First-principles data

InGa5P6 in Pmm2, Al substituting for Ga (site 1 of 3), 5% Al
functional: HSE
calculated maximum gap around the Fermi energy: 2.160 eV
calculated E_gap (HOMO-LUMO): 2.160 eV

C5Ta3V2 in I4/mmm, (110) facet, 8.7 Å thick
functional: optPBE-vdW
remark: doubtful: it includes the strain energy of another functional's geometry
surface energy γ: 1.6 J/m²

AgAlGeO4 in I-4, lead substituting for aluminum (Pb_Al), 1/5 substitution
functional: r2SCAN+rVV10
net spin magnetisation per cell: 1 Bohr magnetons
largest atomic spin magnetic moment: 0.146 Bohr magnetons

BaO3Sn in I4/mcm
functional: HSE
calculated maximum gap around the Fermi energy: 2.590 eV
calculated E_gap (HOMO-LUMO): 2.590 eV
measured: BaO3Sn (perovskite, Pm-3m): band gap 3.1 eV

Pt5Ta, (110)-oriented film, roughly 14 Å in thickness, corresponding to a {311} face of the cubic parent
functional: HSE
DOS near E_F (about ±0.2 eV): 0.451 states/eV per atom

2H-MoSe2, lithium substituting for molybdenum (Li_Mo), 1/8 substitution
functional: PBEsol+DMFT
largest long-lived d-shell local moment in the paramagnetic state: 0.372 Bohr magnetons
largest instantaneous d-shell moment m_inst: 1.797 Bohr magnetons

CdS in R3m, neutral vacant sulfur site (Va_S) (site 4 of 4), 32-atom supercell
functional: HSE
average outward breathing displacement of the defect's nearest neighbours: -0.221 Å
largest displacement magnitude among host-lattice atoms: 0.652 Å

Ni3PtV6 in Amm2
functional: SOGGA
remark: doubtful: the cell and its end members may not have kept one structure
E_mix (ref. V3Ni2 and V3Pt2, both I4/mmm): -3.552 meV per atom

V4Rh5 in I4/mmm
functional: GGA-PBEsol
remark: without LO-TO splitting
highest phonon wavenumber at q = 0 (without LO–TO splitting): 291 cm-1

AgCrPd14 in P4/mmm
functional: GGA-PBEsol
DOS near E_F (about ±0.4 eV): 1.368 states/eV per atom
spin polarization near the Fermi level: 19.67 %
largest atomic spin magnetic moment: 2.768 Bohr magnetons

NbV4Fe5 in P4/mmm
functional: OFR2
net spin moment: 0.2 μ_B/atom

CoZn8 in P-62m
functional: r²SCAN
net spin moment: 0.1 μ_B/atom

t-HfO2
functional: DD-r2SCANH
calculated maximum gap around the Fermi energy: 7.068 eV
calculated E_gap (HOMO-LUMO): 7.068 eV
measured: HfO2 (phase not stated): band gap 5.8 eV (approximate)

BiHfV in I4/mmm
functional: GGA-PBEsol
calculated bandgap: 0.0 eV

ordered In0.2Ga0.8P0.6As0.4 in I-4m2
functional: GGA-PBEsol
calculated maximum gap around the Fermi energy: 0.797 eV
calculated E_gap (HOMO-LUMO): 0.797 eV

AgLaZn2 in Fm-3m, tin substituting for zinc (Sn_Zn), 1/16 substitution
functional: r2SCAN+SOC
DOS near E_F (about ±0.4 eV): 0.417 states/eV per atom

Cd2S2TeZn in P3m1
functional: HSE
calculated maximum gap around the Fermi energy: 1.277 eV
calculated E_gap (HOMO-LUMO): 1.277 eV

In3O6V in R3
functional: GGA-PBEsol
reflectance (589 nm): 13.37 %
n at 589 nm: 2.126
Im(ñ) at 589 nm: 0.210
n at 193 nm: 1.904
Im(ñ) at 193 nm: 1.250

InSnTa6 in Pm-3
functional: GGA-PBEsol
DOS near E_F (about ±0.4 eV): 1.128 states/eV per atom
highest Γ-point phonon frequency of the simulation cell: 197.6 cm-1

ordered Mg0.25Hg0.125Zn0.625S in P3m1, antimony substituting for sulfur (Sb_S) (site 3 of 8), 1/24 substitution
functional: r²SCAN
remark: doubtful: the moment doesn't fit the electron count, so bands are partly filled on this k-mesh
calculated maximum gap around the Fermi energy: 1.216 eV
calculated E_gap (HOMO-LUMO): 0.000 eV

ordered SrBiCuS2Te0.5Se0.5 in Amm2
functional: r²SCAN
electron effective mass m*: 0.31 mₑ

CuRh2 in P-3m1, zinc substituting for copper (Zn_Cu), 1/9 substitution
functional: HSE
DOS near E_F (about ±0.4 eV): 0.779 states/eV per atom

Al2BP3 in Imm2, (100) facet, 7.2 Å thick
functional: r²SCAN
E_vac − E_VBM: 5.8 eV

GeHfTi in I4/mmm
functional: r2SCAN+SOC
DOS near E_F (about ±0.2 eV): 0.839 states/eV per atom